Al3NAs2 [I-4m2] (uniaxial [110] strain of +0.75%) was studied in PBEsol on HSE06 bands+SOC, where its direction-averaged μ_e at 300 K equals 1395 cm2/V·s, its electron mobility along the stress direction at 300 K equals 1141 cm2/V·s, its average electron mobility perpendicular to the stress at 300 K equals 1522 cm2/V·s, its μ_p at 300 K (isotropic average) equals 241.3 cm2/V·s, its hole mobility along the stress direction at 300 K equals 286.3 cm2/V·s and its mean transverse hole mobility μ_h (⊥ loading axis, T = 300 K) equals 218.8 cm2/V·s.
CdInPS [R3m] was studied in PBEsol on HSE06 bands+SOC (remark: doubtful), where its direction-averaged μ_e at 300 K equals 1209 cm2/V·s, its in-plane (basal) electron mobility at 300 K equals 1226 cm2/V·s, its c-axis electron mobility at 300 K equals 1173 cm2/V·s, its electron mobility along the stress direction at 300 K equals 1173 cm2/V·s, its average electron mobility perpendicular to the stress at 300 K equals 1226 cm2/V·s and its μ_p at 300 K (isotropic average) equals 99.50 cm2/V·s.